Computed values

| Crystal | Case | Functional | Remark | Mean H-N ICOHP (added H bonded to 1 N) [eV] | Mean H-N bond order ICOBI (added H bonded to 1 N) |
|---|---|---|---|---|---|
| GaN (0001) face bearing H₂O on one in four first-layer Ga atoms and OH on all the others, once it has adsorbed 3.8 HF/nm² | surface area of 1.05 nm² per cell | r2SCAN+rVV10 | a rebuilt layer, which a real surface needn't reach; from a provisional projection; the polar slab has an unscreened field; the starting surface has a lower form | -9.27 | 0.85 |